DFT results

CrGa2Sb2 (Ibam), (010) surface, 11.7 Å film / LDA (remark: doubtful) / electron spin polarization in an energy window around EF 39.77 %
rhombohedral V2O3 (divanadium trioxide) (R-3), (11-20) facet, 9.5 Å film / PBEsol (remark: doubtful) / electron spin polarization in an energy window around EF 37.94 %
VSe5, sheet / PBEsol / electron spin polarization in an energy window around EF 54.73 % / maximum spin magnetic moment on a single atom 1.034 μ_B
trigonal LiCeCu2P2 (P-3m1) / PBEsol / electron spin polarization in an energy window around EF 80.97 % / maximum spin magnetic moment on a single atom 0.639 μ_B
cubic CsFeF3 (Pm-3m), neutral Cs-site vacancy, 35-atom cell / r²SCAN+rVV10 / electron spin polarization in an energy window around EF -100 % / net spin magnetisation per cell 29 μ_B / maximum spin magnetic moment on a single atom 3.925 μ_B
La2CoNiO6 (R-3), (11-20) surface, 8.1 Å film / PBEsol (remark: doubtful) / electron spin polarization in an energy window around EF -61.53 %
D019 Ni3In, Ga at the In position, 1 in 6 / PBEsol (remark: doubtful: the average over energy may be far from the value at the Fermi level itself, and can even change the other way) / electron spin polarization in an energy window around EF -18.61 %
cubic Ni7Si (Fm-3m), Ge at the Si position, 1 in 4 / PBEsol (remark: doubtful: the average over energy may be far from the value at the Fermi level itself, and can even change the other way) / electron spin polarization in an energy window around EF -33.55 %
Ta2MoS5Se, neutral Ta vacancy in a sheet, 36-atom cell / r2SCAN / electron spin polarization in an energy window around EF -10.83 % / net spin magnetisation per cell 2.942 μ_B / maximum spin magnetic moment on a single atom 0.767 μ_B
monoclinic NiCu (C2/m), (001) facet, 12.7 Å film / vdW-DF-cx (remark: doubtful) / electron spin polarization in an energy window around EF -42.20 %
orthorhombic FeCo6Ni2 (Immm), (110) facet, 9.3 Å film / PBEsol (remark: doubtful) / electron spin polarization in an energy window around EF -72.78 %
YMn2GeSi (I4mm), (100) surface, 3.9 Å film / HSE06 / electron spin polarization in an energy window around EF -16.94 % / maximum spin magnetic moment on a single atom 3.971 μ_B
orthorhombic FeNi5 (Cmmm), (010) facet, 15.6 Å film / HSEsol (remark: doubtful) / electron spin polarization in an energy window around EF -35.80 %
orthorhombic MnCr2TeO8 (Cmmm), neutral Cr-site vacancy, 24-atom cell / r²SCAN+rVV10 (remark: not the ground state; doubtful: the average over energy may be far from the value at the Fermi level itself, and can even change the other way) / electron spin polarization in an energy window around EF 95.73 %
tetragonal RuIr2Co (I-4m2), Pt at the Ru position, 12.5% Pt / r2SCAN / electron spin polarization in an energy window around EF -6.40 % / net spin magnetisation per cell 20.87 μ_B / maximum spin magnetic moment on a single atom 1.995 μ_B
Co3NiAl4 (P4/mmm), neutral Al vacancy (next to 8 Co), 32-atom cell / r2SCAN / electron spin polarization in an energy window around EF 18.34 %
monoclinic Ti4CrCN4 (C2/m) / PBEsol (remark: not the ground state) / electron spin polarization in an energy window around EF 5.49 % / maximum spin magnetic moment on a single atom 1.730 μ_B
MnPt2Ni9, thin film exposing the (0001) face, about 12 Å thick ({111} on the underlying cubic axes), with Pd for the outermost Ni / PBEsol / electron spin polarization in an energy window around EF -49.83 % / maximum spin magnetic moment on a single atom 3.603 μ_B
tetragonal La4Ni3O8 (La-438) (I4/mmm), Se at the Ni position (site 2 of 2), 1 in 6 / r2SCAN (remark: doubtful) / electron spin polarization in an energy window around EF -8.49 %
tetragonal Ba2Fe2OSe2F2 (I4/mmm) / PBEsol (remark: doubtful) / electron spin polarization in an energy window around EF -55.32 %
tetragonal RuPt6Pd (P4/mmm), Co at the Pd position, 1 in 4 / r2SCAN / electron spin polarization in an energy window around EF -2.15 % / maximum spin magnetic moment on a single atom 2.280 μ_B
trigonal Mg3IrCu2 (P-3m1), Fe at the Cu position (site 3 of 3), 1 in 12 / r²SCAN+rVV10 / electron spin polarization in an energy window around EF -6.97 % / net spin magnetisation per cell 3.403 μ_B / maximum spin magnetic moment on a single atom 3.199 μ_B
CePdIn4 (Cmcm) / HSE06 (remark: doubtful: the average over energy may be far from the value at the Fermi level itself, and can even change the other way) / electron spin polarization in an energy window around EF 2.29 %
cubic MnCu2Ga (Fm-3m), (110) facet, 8.3 Å film / BEEF-vdW (remark: doubtful) / electron spin polarization in an energy window around EF -20.20 %